Computed values

Crystal & Symmetry & Case & Theory & Remark & Surface energy γ [J/m2] \\
\hline
trigonal SrGe4O9(02-21) surface & P321 & - & DFT-r2SCAN & - & 1.1 \\
tetragonal OsInGa2(001) surface & P4_2/mnm & - & r²SCAN+rVV10 & - & 1.6 \\
orthorhombic bismuth tungstate (Bi2WO6) & Pca2_1 & (120) slab & DFT-r2SCAN & perhaps lowered by a distortion & 0.7 \\
rhombohedral TmAg3Cl6(01-15) surface & R-3 & - & DFT-r2SCAN & perhaps lowered by a distortion & 0.2 \\